Calculated properties

crystal; space group; theory; longitudinal sound velocity v_l (polycrystalline) [km s⁻¹]; polycrystalline transverse sound velocity [km s⁻¹]; elastic Debye temperature θ_D [K]
Bi2Cd2O4BrCl; Pm, monoclinic; PBE+D3(BJ); 3.138; 1.598; 197.4